the reaction Ru(C6H6)(chd)* → Ru(cyclo[CCHCHCHCHCH])(chd)* + H* on Al-terminated RuAl(100) precovered with 14.9 Al per nm², 1.61 nm² cell, chd: 1,3-cyclohexadiene by r²SCAN+rVV10//rev-vdW-DF2 (remark: the same calculation in rev-vdW-DF2 missed its lab check on clean surfaces' barriers; the layer is metastable) → E_TS − E_IS, with the adsorbed reactant as initial state 1.05 eV, transition-state level on the energy profile, with the gas-phase reactant as zero 0.24 eV
CH2CC* → CH2* + C2* on Al-terminated NiAl(100) by optB88-vdW//rev-vdW-DF2 (remark: the same calculation in rev-vdW-DF2 missed its lab check) → E_TS − E_IS, with the adsorbed reactant as initial state 1.64 eV